formula & space group & system & functional & surface energy γ [J/m2] \\
\hline
δ′-NbN & P63/mmc & (10-10) surface, 7.7 Å film & DFT-PBEsol & 2.52 \\